Simulation summary

Within r²SCAN, CaInSrTe4Y (P2/m) is found to have a B_0 of 36 GPa.
As3I5In2Zn4 (Amm2) was studied in r2SCAN+rVV10, where its shear modulus equals 16 GPa and its E equals 40 GPa.
GeO6Sb3 (P21) was studied in r2SCAN+rVV10, where its B_0 equals 36 GPa.
Li2O10Sr4 (C2/m) was studied in r2SCANh, where its ion-clamped dielectric constant equals 2.90, its minimum optical phonon frequency at q = 0 equals -153 1/cm and its maximum phonon frequency ω_max at Γ (with NAC) equals 962 1/cm.